DFT results

## Al(NMe2)3 adsorbed on β-Si3N4(0001) with 6.0 NH2 and 6.0 NH per nm², 0.67 intact molecules per nm²
r2SCAN+rVV10 results
shortest bond from adsorbate Al to surface N: 2.00 Å
shortest hydrogen bond (N-H···N, from the surface's H to the acceptor): 2.24 Å
largest change in Al-N bond length on adsorption: 0.070 Å
largest change in C-N bond length on adsorption: -0.016 Å
largest change in C-H bond length on adsorption: 0.013 Å

## single HCl molecule on suspended single-layer h-BN containing a one-ring, six-atom vacancy with 6 singly H-terminated edge atoms, at the vdW adsorption minimum
r2SCAN+rVV10 results
distance of its centre of mass from the sheet's mid-plane: 2.56 Å
lateral distance of its centre of mass from the defect's centre: 1.25 Å
angle between the line from the molecule's Cl to its H and the normal that points away from the sheet: 139 degrees
Bader charge of the molecule: -0.04 e
shortest distance from the molecule's H to the sheet's N: 2.03 Å
Cl-H bond length in the molecule: 1.299 Å

## MgAl2 (I41/amd)
HSE06 hybrid DFT results
remark: not checked against measurements
Fermi surface area summed over both spins: 40.3 Å⁻²
mean Fermi velocity: 13.4 ×10⁵ m/s
density of states at the Fermi level: 0.355 states/(eV atom)

## reaction Hf(N(CH3)2)2(NH2)* → Hf(N(CH3)2)2* + NH2* on Hf/N-terminated HfN(100)
harmonic transition-state theory on RPBE//rev-vdW-DF2 results
remark: the program warned about an electronic state
log10 of the forward rate constant in s⁻¹ (200 °C): 5.4
log10 of the forward rate constant in s⁻¹ (300 °C): 6.8
log10 of the forward rate constant in s⁻¹ (400 °C): 7.8
log10 of the backward rate constant in s⁻¹ (300 °C, per site at unit coverages): 8.4

## Si(111) with a single hydrogen atom chemisorbed on each first-layer silicon atom, etch step (*Si)GeF3 + HF(g) → *SiH + GeF4(g) (HF breaking the last Ge-Si back bond), cell area 1.15 nm²
r2SCAN+rVV10 results
remark: this method missed its lab check on barriers; a lower path may exist
activation barrier (from the adsorbed state): 1.99 eV
transition-state energy (relative to the separated reactants): 1.64 eV
reverse barrier (from the adsorbed products): 1.48 eV

## Al₂O₃ (amorphous, 7.2 surface F per nm²), surface Al atom (bonded to F and 3 O; 1.6 Å below the adsorbate-free surface's top heavy atom) beside intact adsorbed H2O, adsorbate coverage of 0.90 per nm²
PBEsol ΔSCF on r2SCAN+rVV10 geometries results
remark: its lab check passed, but had no case like this; one small patch, and a learned potential made the glass; the surface is metastable, as it has a lower form; its calibration, in a metal, may not carry over; a bond of the surface opens
core-level Al 2p3/2 binding energy (from the vacuum level of the adsorbate-free surface, calibrated to one measured line): 80.82 eV

## gas-phase dissociation PhNO2 → Ph + NO2, parent molecule: nitrobenzene
B2GP-PLYP-D3(BJ)//ωB97X-D3(BJ) results
remark: not checked against measurements
bond dissociation energy at 0 K: 3.07 eV

## wurtzite AlN co-doped with Ca (25% of cation sites) and Hf (25% of cation sites), stress-free, Al₂₄Ca₁₂Hf₁₂N₄₈ SQS supercell, one configuration, monodomain
DFT (PBEsol) results
remark: not checked against measurements
elastic constant C11: 221 GPa
elastic constant C12: 129 GPa
elastic constant C13: 108 GPa
elastic constant C33: 134 GPa
elastic constant C44: 74 GPa

## diamond (carbon), substitutional Zr impurity, electrically neutral, 1x10^20 defects/cc
HSE06 (partly with r2SCAN force constants) + T-matrix and Boltzmann transport results
remark: the same calculation in r2SCAN missed its lab check; from a small supercell, whose images affect the defect strongly
mean phonon-defect scattering rate from the force-constant change alone (4 THz): 0.46 ns⁻¹
mean phonon-defect scattering rate from the force-constant change alone (6 THz): 2.5 ns⁻¹
mean phonon-defect scattering rate from the force-constant change alone (8 THz): 9.1 ns⁻¹
mean phonon-defect scattering rate from the force-constant change alone (12 THz): 130 ns⁻¹
mean phonon-defect scattering rate from the force-constant change alone (16 THz): 200 ns⁻¹
mean phonon-defect scattering rate from the force-constant change alone (24 THz): 140 ns⁻¹

## InGaZnO₄ in the amorphous phase, Zn atom (neighbours O at 2.07, 2.08, 2.10 and 2.15 Å; H at 1.65 Å; nearest metal Zn at 2.74 Å; 1.65 Å from the defect) at an O vacancy holding one H (charge 0; as H on metal; the missing O was bonded to 1 In and 3 Zn; nearest metals In at 1.6 Å, Zn at 2.2 Å, Zn at 2.3 Å, Zn at 3.0 Å and In at 3.2 Å)
HSE06 on r2SCAN geometries results
remark: a learned potential made the glass; it may ionize in a larger cell; this form is never the stable one in HSE06
net s spin on the atom (in its PAW sphere): 0.049 electrons
net p spin on the atom (in its PAW sphere): 0.033 electrons
net d spin on the atom (in its PAW sphere): 0.007 electrons

## hafnium disilicide (HfSi₂) (Cmcm), vacancy-mediated Si self-diffusion jump, 2.58 Å hop between symmetry-equivalent Si sites (Wyckoff 4c, shortest bond Si–Si 2.58 Å), jump vector (-0.5, 0, -0.5) in fractional coordinates
LAK + a wind-force scattering model results
remark: the same calculation in r2SCAN missed its lab check; its sign is often wrong in transition metals
electron-wind coefficient K, the wind's effective charge times the resistivity (negative if pushed along the electron flow) (current along the jump): -142 μΩ cm

## clean Cu(100), ordered monolayer of the thiol C12H10S (R-SH → RS* + ½ H2, R = biphenyl-4-yl), packing density 3.94 molecules/nm², 2 per supercell
BEEF-vdW on rev-vdW-DF2 geometries results
remark: this kind of calculation missed its lab check; without the metal adatoms that real thiolates bind; such changes were mostly too negative
change in work function on coating: -1.15 eV

## Hf(cyclo[CCHCHCHCH]) adsorbed on Si-terminated HfSi(210) (axes b < c < a)
optB88-vdW//rev-vdW-DF2 results
remark: the same calculation in rev-vdW-DF2 missed its lab check
formation energy (against Hf(s), CH4(g) and H2(g)): 5.03 eV

## Rh₂YSi (P6₃/mmc), after r2SCAN structural relaxation
PBEsol + Boltzmann transport with a constant mean free path results
remark: not checked against measurements
transverse orbital magnetoresistance Δρ/ρ (averaged over three axes, with field times mean free path at 100 T nm): 6.3 %
transverse orbital magnetoresistance Δρ/ρ (averaged over three axes, with field times mean free path at 1000 T nm): 93 %
longitudinal orbital magnetoresistance Δρ/ρ (averaged over three axes, with field times mean free path at 100 T nm): 3.0 %
longitudinal orbital magnetoresistance Δρ/ρ (averaged over three axes, with field times mean free path at 1000 T nm): 31 %

## aqueous conversion of [ZnF2(OH)(H2O)]⁻ (tetrahedral, singlet) to [ZnF2(OH)(H2O)3]⁻ (octahedral, singlet), mass-balanced with liquid-phase water
ωB97M-V/SMD//B3LYP-D4 with 12 explicit outer waters and a learned potential's vibrations results
remark: not checked against measurements; unsure by about 10 kJ/mol
standard Gibbs energy change at 25 °C: 8.0 kJ/mol

## GaMe3 adsorbed on a free monolayer of MoS2, 0.72 intact molecules per nm²
r2SCAN+rVV10 results
net Bader charge on the adsorbate: -0.02 e
vacuum level shift on adsorption: 0.09 eV

## gaseous BeMe2, name: dimethylberyllium
ωB97M-V without VV10//ωB97X-D3(BJ) results
dipole moment: 0.00 D

## O3-nickel dioxide
rev-vdW-DF2 results
volume: 10.9 Å³/atom

## amorphous In-Ga-O with In:Ga = 1:1, In atom (neighbours O at 2.06, 2.11, 2.14, 2.23, 2.29 and 2.40 Å; nearest metal Ga at 2.99 Å; 5.51 Å from the defect) at an O vacancy (charge +1; the missing O was bonded to 2 In and 1 Ga; nearest metals In at 2.0 Å, Ga at 3.1 Å, In at 3.1 Å, Ga at 3.2 Å and Ga at 3.2 Å)
LAK on r2SCAN geometries results
remark: not checked against measurements; a learned potential made the glass; the isotropic part lacks core polarization; this form is never the stable one in HSE06
isotropic ¹¹⁵In hyperfine coupling: 41.4 MHz
principal ¹¹⁵In hyperfine value (smallest in size): 39.6 MHz
principal ¹¹⁵In hyperfine value (middle in size): 40.0 MHz
principal ¹¹⁵In hyperfine value (largest in size): 44.5 MHz

## molybdenum monocarbide (MoC) (P6̄m2), Ru interstitial defect
r2SCAN meta-GGA results
Bader charge of Ru: -0.29 e
magnetic moment of Ru: 0.0 μB
relaxation volume: 18.3 Å³
shortest Ru-C distance: 2.17 Å
shortest Ru-Mo distance: 2.32 Å

## Fd-3m Ge_(1−x)Ga_x with x = 1.85% (8.1×10²⁰ substitutional Ga atoms per cm³), periodic dopants in the neutral charge state, undoped r2SCAN lattice vectors, spin-orbit effects omitted, bottom of the conduction band taken at L
LAK on r2SCAN geometries results
remark: the same calculation in HSE06 missed its lab check
calculated change in the band gap (undoped host with as many holes in jellium): 0.004 eV
rise of the absorption edge (undoped host with as many holes in jellium): 0.663 eV
optical effective mass (undoped host with as many holes in jellium): 0.304 m_e
unscreened plasma energy (undoped host with as many holes in jellium): 1.92 eV

## decomposition of chemisorbed or physisorbed Ti(CH₃)₂ to surface-bound Ti(CH₂)(CH₃) and H on N/Ti-terminated TiN(100)
harmonic transition-state theory on RPBE//rev-vdW-DF2 results
remark: the barrier may be too low, as DFT didn't follow the whole path
log10 of the forward rate constant in s⁻¹ (200 °C): 4.0
log10 of the forward rate constant in s⁻¹ (300 °C): 5.6
log10 of the forward rate constant in s⁻¹ (400 °C): 6.8

## surface reaction AlH(CH₃)₂F* + TiF₃* → Al(CH₃)₂F* + TiHF₃* on the Al-terminated γ-TiAl(110) surface
optB88-vdW//rev-vdW-DF2 results
remark: the same calculation in rev-vdW-DF2 missed its lab check; a lower minimum lies just before the saddle; the top lies below the separated reactants or products
activation barrier from the separately adsorbed reactants: -0.15 eV

## aminated monoclinic HfO2(001), with 3.8 bridging NH2 and 3.8 bridging OH per nm², band of the O-H stretch of hydrogen-bonded OH bonded to two Hf (4 modes per cell), 1.1 nm² surface cell
DFT (PBEsol) results
mean length of the stretching bonds: 1.020 Å

## amorphous La2Si2O7, reaction La-O + H2O → La-OH + H-O of one molecule with one La-O bond, at one 2.64 Å bond picked as typical, with the attacked La bonded to 8 O, and the leaving O to 1 Si and 3 La at angles of 94°, 98° and 113° to the bond
rev-vdW-DF2 on r2SCAN+rVV10 geometries results
remark: the same calculation in r2SCAN+rVV10 missed its lab check on reaction energies; a learned potential made the glass; other bonds change too; the search is unsure in glasses with a metal; the attacked bond doesn't fully break
reaction energy (from the free gas and the empty glass, negative if favourable): -0.16 eV

## MgO (Fm-3m), B on Mg's site, charge +1, B relaxed off the site, no free-carrier scattering, 1e20 defects/cm³, 300 K, relaxation-time approximation
r2SCAN + T-matrix and Boltzmann transport results
remark: this method missed its lab check on dopants that give free carriers; the defect's scattering is probably a little low
phonon frequency (below which 50% of the heat is carried): 5.3 THz
phonon mean free path (below which 50% of the heat is carried): 36 nm

## gas-phase reaction GaMe2(Me-amd) → GaMe2 + Me-amd, Me-amd: N,N'-dimethylacetamidinato
CCSD(T)//PBE0-D3(BJ) results
remark: not checked against measurements; the program warned about an electronic state
bond dissociation enthalpy at 298 K: 432.3 kJ/mol

## Si₃H₈/NiSi(111) adsorption system (Ni/Si-terminated, precovered with 2.6 Si atoms nm⁻²), supercell area of 1.16 nm²
r2SCAN+rVV10//rev-vdW-DF2 results
remark: the same calculation in rev-vdW-DF2 missed its lab check on clean surfaces; an adsorbed state may be short-lived
change in adsorption energy from the clean surface (positive if weaker): 0.14 eV

## gaseous Al(N(CH3)2)F2, 10 Pa in 100 Pa of N2
unimolecular rate theory on ωB97M-V//PBE0-D3(BJ) results
remark: this method missed its lab check on main-group rates
log10 of the total one-step unimolecular decomposition rate in s⁻¹ (100 °C): -10.0
log10 of the total one-step unimolecular decomposition rate in s⁻¹ (200 °C): -5.0
log10 of the total one-step unimolecular decomposition rate in s⁻¹ (300 °C): -1.8
log10 of the total one-step unimolecular decomposition rate in s⁻¹ (400 °C): 0.5
temperature at which the total one-step unimolecular decomposition rate reaches 0.01 s⁻¹: 295 °C

## monoclinic (P21/c) ZrO₂ with La on 6.25% of cation sites and H on 3.12% of anion sites, zero stress, one Zr₃₀La₂O₆₂H₂ special quasirandom structure (SQS)
DFT (PBEsol) results
remark: not checked against measurements
shortest edge of the pseudocubic cell: 5.157 Å
middle edge of the pseudocubic cell: 5.238 Å
longest edge of the pseudocubic cell: 5.309 Å

## polar o-ZrO₂ with 6.25% of the cations replaced by Al and 1.56% of the O sites left vacant as compensation, zero stress, one Zr₃₀Al₂O₆₃ special quasirandom structure (SQS)
r2SCAN+rVV10 results
remark: not checked against measurements
mean optical permittivity: 4.94

## elementary step Mo(CO)₆* + * → Mo(CO)₅* + CO* on Mo(111)
rev-vdW-DF2 results
remark: this method puts whole depositions too far uphill
reaction energy (each species adsorbed separately): -1.07 eV